{"formula": "N2 as a molecular interstitial in an amorphous oxide with cation composition In:Zn = 1:3", "case": "charge 0, as an N2 molecule, with N bonded to Zn at 2.50 Å, and N bonded to no metal", "xc": "DFT-r2SCAN", "remark": "a learned potential made the glass", "N-N bond length [Å]": 1.096, "highest harmonic wavenumber of the defect's atoms, with the host held [cm-1]": 2352, "mean Bader charge of that N [e]": -0.07}
{"formula": "an interstitial N2 molecule in amorphous In-Ga oxide (In:Ga = 2:1)", "case": "charge 0, as an N2 molecule, with N bonded to no metal, and N bonded to In at 2.35 Å", "xc": "DFT-r2SCAN", "remark": "a learned potential made the glass", "N-N bond length [Å]": 1.098, "highest harmonic wavenumber of the defect's atoms, with the host held [cm-1]": 2337, "mean Bader charge of that N [e]": -0.06}
{"formula": "an interstitial N2 molecule in amorphous In-Ga-Zn oxide (In:Ga:Zn = 3:2:1)", "case": "charge 0, as an N2 molecule, with N bonded to no metal, and N bonded to no metal", "xc": "DFT-r2SCAN", "remark": "a learned potential made the glass", "N-N bond length [Å]": 1.098, "highest harmonic wavenumber of the defect's atoms, with the host held [cm-1]": 2342, "mean Bader charge of that N [e]": -0.07}
{"formula": "an interstitial N2 molecule in amorphous In-Ga oxide (In:Ga = 3:1)", "case": "charge 0, as an N2 molecule, with N bonded to no metal, and N bonded to no metal", "xc": "DFT-r2SCAN", "remark": "a learned potential made the glass", "N-N bond length [Å]": 1.097, "highest harmonic wavenumber of the defect's atoms, with the host held [cm-1]": 2354, "mean Bader charge of that N [e]": -0.06}
{"formula": "an interstitial N2 molecule in amorphous In-Zn oxide (In:Zn = 1:1)", "case": "charge 0, as an N2 molecule, with N bonded to Zn at 2.22 Å, and N bonded to no metal", "xc": "DFT-r2SCAN", "remark": "a learned potential made the glass", "N-N bond length [Å]": 1.097, "highest harmonic wavenumber of the defect's atoms, with the host held [cm-1]": 2335, "mean Bader charge of that N [e]": -0.08}
{"formula": "N2 interstitial in amorphous InGaZnO4", "case": "charge 0, as an N2 molecule, with N bonded to no metal, and N bonded to no metal", "xc": "DFT-r2SCAN", "remark": "a learned potential made the glass", "N-N bond length [Å]": 1.099, "highest harmonic wavenumber of the defect's atoms, with the host held [cm-1]": 2330, "mean Bader charge of that N [e]": -0.06}
{"formula": "an interstitial N2 molecule in amorphous In-Ga-Zn oxide (In:Ga:Zn = 10:1:1)", "case": "charge 0, as an N2 molecule, with N bonded to In at 2.61 Å, and N bonded to no metal", "xc": "DFT-r2SCAN", "remark": "a learned potential made the glass", "N-N bond length [Å]": 1.094, "highest harmonic wavenumber of the defect's atoms, with the host held [cm-1]": 2377, "mean Bader charge of that N [e]": -0.05}
{"formula": "N2 as a molecular interstitial in an amorphous oxide with cation composition In:Ga = 1:2", "case": "charge 0, as an N2 molecule, with N bonded to no metal, and N bonded to no metal", "xc": "DFT-r2SCAN", "remark": "a learned potential made the glass", "N-N bond length [Å]": 1.102, "highest harmonic wavenumber of the defect's atoms, with the host held [cm-1]": 2294, "mean Bader charge of that N [e]": -0.09}
{"formula": "N2 as a molecular interstitial in an amorphous oxide with cation composition In:Zn = 1:2", "case": "charge 0, as an N2 molecule, with N bonded to In at 2.40 Å, and N bonded to Zn at 2.35 Å", "xc": "DFT-r2SCAN", "remark": "a learned potential made the glass", "N-N bond length [Å]": 1.096, "highest harmonic wavenumber of the defect's atoms, with the host held [cm-1]": 2354, "mean Bader charge of that N [e]": -0.06}
{"formula": "interstitial N2 molecule in 4:2:3 amorphous In-Ga-Zn oxide (ratio In:Ga:Zn)", "case": "charge 0, as an N2 molecule, with N bonded to In at 2.48 Å, and N bonded to no metal", "xc": "DFT-r2SCAN", "remark": "a learned potential made the glass", "N-N bond length [Å]": 1.095, "highest harmonic wavenumber of the defect's atoms, with the host held [cm-1]": 2374, "mean Bader charge of that N [e]": -0.06}
{"formula": "interstitial N2 molecule in 1:2:1 amorphous In-Ga-Zn oxide (ratio In:Ga:Zn)", "case": "charge 0, as an N2 molecule, with N bonded to no metal, and N bonded to no metal", "xc": "DFT-r2SCAN", "remark": "a learned potential made the glass", "N-N bond length [Å]": 1.096, "highest harmonic wavenumber of the defect's atoms, with the host held [cm-1]": 2372, "mean Bader charge of that N [e]": -0.04}
{"formula": "interstitial N2 molecule in 2:1:3 amorphous In-Ga-Zn oxide (ratio In:Ga:Zn)", "case": "charge 0, as an N2 molecule, with N bonded to no metal, and N bonded to Zn at 2.48 Å", "xc": "DFT-r2SCAN", "remark": "a learned potential made the glass", "N-N bond length [Å]": 1.102, "highest harmonic wavenumber of the defect's atoms, with the host held [cm-1]": 2296, "mean Bader charge of that N [e]": -0.08}
{"formula": "N2 as a molecular interstitial in an amorphous oxide with cation composition In:Zn = 5:1", "case": "charge 0, as an N2 molecule, with N bonded to no metal, and N bonded to In at 2.61 Å", "xc": "DFT-r2SCAN", "remark": "a learned potential made the glass", "N-N bond length [Å]": 1.097, "highest harmonic wavenumber of the defect's atoms, with the host held [cm-1]": 2347, "mean Bader charge of that N [e]": -0.06}
{"formula": "an interstitial N2 molecule in amorphous In-Ga-Zn oxide (In:Ga:Zn = 1:4:1)", "case": "charge 0, as an N2 molecule, with N bonded to no metal, and N bonded to no metal", "xc": "DFT-r2SCAN", "remark": "a learned potential made the glass", "N-N bond length [Å]": 1.096, "highest harmonic wavenumber of the defect's atoms, with the host held [cm-1]": 2362, "mean Bader charge of that N [e]": -0.05}
{"formula": "interstitial N2 molecule in 2:1:1 amorphous In-Ga-Zn oxide (ratio In:Ga:Zn)", "case": "charge 0, as an N2 molecule, with N bonded to no metal, and N bonded to no metal", "xc": "DFT-r2SCAN", "remark": "a learned potential made the glass", "N-N bond length [Å]": 1.094, "highest harmonic wavenumber of the defect's atoms, with the host held [cm-1]": 2400, "mean Bader charge of that N [e]": -0.02}
{"formula": "an interstitial N2 molecule in amorphous Ga-Zn oxide (Ga:Zn = 1:5)", "case": "charge 0, as an N2 molecule, with N bonded to no metal, and N bonded to Zn at 2.45 Å", "xc": "DFT-r2SCAN", "remark": "a learned potential made the glass", "N-N bond length [Å]": 1.094, "highest harmonic wavenumber of the defect's atoms, with the host held [cm-1]": 2383, "mean Bader charge of that N [e]": -0.03}
{"formula": "N2 as a molecular interstitial in an amorphous oxide with cation composition In:Zn = 2:1", "case": "charge 0, as an N2 molecule, with N bonded to Zn at 2.35 Å, and N bonded to Zn at 2.23 Å", "xc": "DFT-r2SCAN", "remark": "a learned potential made the glass", "N-N bond length [Å]": 1.095, "highest harmonic wavenumber of the defect's atoms, with the host held [cm-1]": 2357, "mean Bader charge of that N [e]": -0.06}
{"formula": "interstitial N2 molecule in 2:2:1 amorphous In-Ga-Zn oxide (ratio In:Ga:Zn)", "case": "charge 0, as an N2 molecule, with N bonded to In at 2.61 Å, and N bonded to no metal", "xc": "DFT-r2SCAN", "remark": "a learned potential made the glass", "N-N bond length [Å]": 1.097, "highest harmonic wavenumber of the defect's atoms, with the host held [cm-1]": 2349, "mean Bader charge of that N [e]": -0.06}
{"formula": "an interstitial N2 molecule in amorphous In-Ga oxide (In:Ga = 1:1)", "case": "charge 0, as an N2 molecule, with N bonded to In at 2.50 Å, and N bonded to no metal", "xc": "DFT-r2SCAN", "remark": "a learned potential made the glass", "N-N bond length [Å]": 1.097, "highest harmonic wavenumber of the defect's atoms, with the host held [cm-1]": 2349, "mean Bader charge of that N [e]": -0.06}